DFT results

Formula & Space group & System & Functional & Remark & ω$_{max}$(Γ) [cm-1] \\
\hline
NbRuCuAl & F$\bar{4}$3m & - & LDA & without LO-TO splitting & 291 \\
half-Heusler ScAuPb & - & - & LDA & without LO-TO splitting & 185 \\
TaPd & P4/nmm & ε_[100] = +0.8%, uniaxial & PBEsol & without LO-TO splitting & 195 \\
NbMoPd & P4/nmm & +2% biaxial strain in the (001) plane, other dimensions held & PBEsol & without LO-TO splitting & 248 \\
Ba$_2$ZnSeO$_6$ & Fm$\bar{3}$m & - & AM05 & without LO-TO splitting & 616 \\
InGa$_3$AsSb$_3$ & R3m & - & HSE06 & without LO-TO splitting & 251 \\
PdInSn & P4$_2$/mmc & - & LDA & without LO-TO splitting & 180 \\
GaB3Sb2As2 & Cm & - & r2SCAN & without LO-TO splitting & 621 \\
Mo$_2$CSi & P6$_3$/mmc & at the lattice parameters of Ti$_2$CSi & r2SCAN & without LO-TO splitting & 578 \\
BaZnIn$_3$ & I$\bar{4}$m2 & - & r2SCAN & without LO-TO splitting & 150 \\
Sc$_4$HfTiIn$_6$ & I4/mmm & - & r2SCAN & without LO-TO splitting & 248 \\
Rb$_2$SnMg$_2$Te$_4$ & C2/m & - & r2SCAN & without LO-TO splitting & 293 \\
Au$_2$In$_2$BiSb & P$\bar{4}$m2 & (001)-plane biaxial strain: +3% & HSE06 & without LO-TO splitting & 130 \\
LaPdZnGe$_2$ & I$\bar{4}$m2 & (110)-plane biaxial strain: +1% & HSE06 & without LO-TO splitting & 224 \\
CdPt$_3$O$_6$ & Cmmm & - & PBEsol & without LO-TO splitting & 694 \\
AgF$_2$ & P2$_1$/c & (001)-plane biaxial strain: +0.5% & PBEsol & without LO-TO splitting & 467 \\
MgCu$_2$PbTe$_4$ & I$\bar{4}$2m & - & PET-OMat-S (machine-learned potential) & without LO-TO splitting & 261 \\
AgH$_2$N & P$\bar{4}$2$_1$m & - & r2SCAN+D3(BJ) & without LO-TO splitting & 3372 \\
Au$_2$AgAl & P4/mmm & - & PET-MAD-S 1.6 (machine-learned potential) & without LO-TO splitting & 256 \\
Sn3Pb3S2Se4 & C2 & +1% biaxial strain in the (010) plane, other dimensions held & r2SCAN & without LO-TO splitting & 187 \\
Hf3TiO8 & P-43m & - & PBEsol & without LO-TO splitting & 733 \\
Ti2SiAsTe2 & P-4m2 & - & r2SCAN+D3(BJ) & without LO-TO splitting & 357 \\
Bi$_3$AsS$_3$Te$_3$ & Pm & - & PET-OMat-S+D3(BJ) (machine-learned potential) & without LO-TO splitting & 240 \\
ZrCo3B & Pm-3m & - & HSE06 & without LO-TO splitting & 672 \\